We ran PBEsol+DMFT on Cr2 Ge1 Se6 V1 (R3) and found that its highest long-lived on-site d-electron moment in the paramagnetic (PM) phase is 3.278 μB and its largest instantaneous d-electron local moment is 3.500 μB.
When Cu3Au-type Ni3In is calculated with PBEsol+DMFT, the highest long-lived on-site d-electron moment in the paramagnetic (PM) phase is 0.196 μB and the largest instantaneous d-electron local moment is 0.998 μB.
We ran PBEsol+DMFT on Nb5Mn4Ru intermetallic (P4/mmm) and found that its highest long-lived on-site d-electron moment in the paramagnetic (PM) phase is 0.195 μB, its largest instantaneous d-electron local moment is 1.833 μB and its QP mass enhancement is 1.230.
We ran PBEsol+DMFT on Sc3TaCo4 intermetallic (P4/mmm) and found that its highest long-lived on-site d-electron moment in the paramagnetic (PM) phase is 0.438 μB and its largest instantaneous d-electron local moment is 1.490 μB.